Simulation summary

formula & case & functional & remark & result \\
\hline
HNMe2 adsorbed on α-quartz SiO2(0001) with 9.7 geminal silanols per nm² & not dissociated, surface concentration 0.70E14 cm-2 & rev-vdW-DF2//r²SCAN+rVV10 & the same calculation in r2SCAN+rVV10 missed its lab check & energy of adsorption, negative when adsorption is favorable -0.82 eV \\
XeF₂(ads) on surface-fluorinated α-phase Al₂O₃(0001) with 15.3 bridging F per 100 Å² & not dissociated, surface concentration 0.73E14 cm-2 & ωB97M-V//r²SCAN+rVV10 & not checked against measurements & energy of adsorption, negative when adsorption is favorable -0.27 eV \\
ZrCl₄/a-HfO₂ (6.7 F nm⁻²) & not dissociated, surface concentration 0.84E14 cm-2 & ωB97M-V//r²SCAN+rVV10 & not checked against measurements; one small patch, and a learned potential made the glass; the surface is metastable, as it has a lower form; a bond of the surface opens & energy of adsorption, negative when adsorption is favorable -2.38 eV \\
ZrCl4 adsorbed on bare Ru(0001) & coverage 0.99 per nm², intact & rev-vdW-DF2 & the same calculation in r2SCAN+rVV10 missed its lab check & energy of adsorption, negative when adsorption is favorable -2.75 eV \\
tricarbonyl(1,3-cyclohexadiene)ruthenium adsorbed on Si(100)-(2×1), with one Cl on each dimer atom & not dissociated, surface concentration 0.85E14 cm-2 & ωB97M-V//r²SCAN+rVV10 & not checked against measurements & energy of adsorption, negative when adsorption is favorable -0.51 eV \\
N2 adsorbed on Mo(111) & - & r²SCAN+rVV10//rev-vdW-DF2 & the same calculation in rev-vdW-DF2 missed its lab check & E_ad (negative = bound) -1.54 eV; formation energy relative to NH₃(g) and H₂(g) 0.44 eV \\